DFT results

## gas-phase reaction CH3CH2SH + cyclo[CH2SiH2CH2SiH2] → CH3CH2SSiH2CH2SiH2CH3, second reactant: a molecular model of a carbosilane ring of two Si; surface modeled: a low-k organosilicate
ωB97X-D3(BJ) results
distance between the H and S atoms of the reacting bond in the first reactant: 1.34 Å
Mayer bond index for the H-S bond that reacts in the first reactant: 0.97
Si–C bond length (reacting bond, second reactant): 1.89 Å
BO_Mayer(Si–C) of the reacting bond in reactant 2: 1.03
reaction-site Si charge in the second reactant from Hirshfeld population analysis: 0.34 e